Computed values

When ZrTiSe2S2 (space group P3m1) (-0.5% biaxial strain in the (0001) plane) is calculated with PBE+D3(BJ), the density of states within about 0.4 eV of the Fermi level is 0.238 states/eV per atom, the energy relative to the unstrained cell is 0.507 meV/atom and the mean in-plane stress, positive in tension is -0.717 GPa.

We ran PBE on Ti2ZrHfO8 (space group #6) ([100], [010] shear strain component = +4.5%) (remark: doubtful: the differences between the cells may be largely numerical noise or rounding) and found that its mean electron mass is 1.70 electron masses.

When Bi2Se3 (space group Immm) is calculated with r2SCAN (remark: doubtful: it includes the strain energy of another functional's geometry), the energy relative to the R-3m structure is 310.4 meV/atom.

We ran optB88-vdW on 1T-HfS2 (space group #164) (+3% biaxial strain in (0001), no Poisson relaxation) and found that its energy relative to the unstrained cell is 20.74 meV/atom and its mean in-plane stress, positive in tension is 4.664 GPa.

We ran PBEsol on FeGaO3 (space group #221) and found that its volume is 9.9 Å³ per atom.

When VScF6 (space group #162) is calculated with PBE+D3(BJ), the net moment is 0.25 μB per atom.

When zinc-blende ZnSe (space group F-43m) (+3% biaxial strain in the (001) plane, other dimensions held) is calculated with HSE06@PBE, the calculated band gap is 2.03 eV. In the lab, unstrained ZnSe (F-43m) shows a band gap of 2.7 eV (bulk).

When zinc-blende GaAs (space group F-43m) is calculated with PBE, the calculated band gap is 0.15 eV. When it is measured, the band gap is 1.42 eV (300 K, bulk).